{"formula": "baddeleyite-type (P21/c) HfO2 with 1.56% of O sites left empty and no charge compensation of the vacancies", "case": "epitaxially constrained to the polar phase's 0% biaxially strained (001) plane, in its own most stable orientation, Hf32O63 cell", "xc": "PBEsol", "remark": "not checked against measurements", "energy relative to the polar Pca21 film [meV per formula unit]": -49.4}
{"formula": "adsorbate-free hexagonal La2O3(0001)", "case": "surface O atom (bonded to 4 La; 0.9 Å below the adsorbate-free surface's top heavy atom) beside reacted HBr (split into Br (on La) and H (on O)), adsorbate coverage of 0.83 per nm²", "xc": "HSE06 ΔSCF on r²SCAN+rVV10 geometries", "remark": "its lab check passed, but had no case like this; other products may be lower; a little less sure, as it converged slowly", "core-level O 1s binding energy (from the vacuum level of the adsorbate-free surface, calibrated to one measured line) [eV]": 532.95}
{"formula": "bare Au(111)", "case": "ordered monolayer of the phosphonic acid C6H6F9O3P (R-PO(OH)2 → RPO3H* + ½ H2, R = 1H,1H,2H,2H-perfluorohexyl), 2.75 molecules per nm², 1 per cell", "xc": "rev-vdW-DF2", "remark": "this kind of calculation missed its lab check; such changes were mostly too negative; without the herringbone reconstruction", "change in work function on coating [eV]": 0.74}
{"formula": "zinc-blende GaAs", "case": "nearest-neighbor Se_As–V_As pair, overall spin moment 1 μB when the defect charge is +1, 0 μB when it is 0", "xc": "HISS", "remark": "one charge is never the lowest (negative U); other motions may carry the capture; one vibration describes it poorly; from an extrapolated curve; such barriers missed their lab check, and real ones can be far lower", "Marcus capture barrier (electron capture at charge +1) [eV]": 0.13}
{"formula": "Ti", "sg": "P63/mmc, No. 194", "case": "Cd substituting for Ti at the I2 intrinsic stacking fault on (0001)", "xc": "r²SCAN", "remark": "this method probably overstates the magnetism", "distance from Cd to its nearest atom (on the site nearest the fault plane) [Å]": 2.95, "distance from Cd to its nearest atom (far from the fault) [Å]": 2.916, "relaxation volume (far from the fault) [Å³]": 2.4}
{"formula": "reaction of AlH(CH3)F with HF to form AlHF2 and CH4 in the gas phase", "xc": "PBE0-D3(BJ)//ωB97X-D3(BJ)", "remark": "the same calculation in ωB97M-V missed its lab check on activation energies", "activation enthalpy at 298 K (from separated reactants, singlet path) [kJ/mol]": -29.5}
{"formula": "regular O atom (as a self-trapping site) near the interface of amorphous HfO2 on amorphous SiO2", "case": "interface 2, depth 0.6 Å into a-HfO2, CN(Hf) = 1, CN(Si) = 1", "xc": "HSE06", "remark": "one site in one model; this method missed its lab check", "isotropic O-17 hyperfine coupling of the atom with the most spin (charge state +1) [MHz]": -43.3}
{"formula": "Cd-substituted perovskite SrZrO3 (1 Cd on Sr sites per 8 formula units)", "case": "zero-stress geometry, Pm", "xc": "r²SCAN+rVV10", "remark": "not checked against measurements", "largest displacement of O from its ideal site [Å]": 0.64}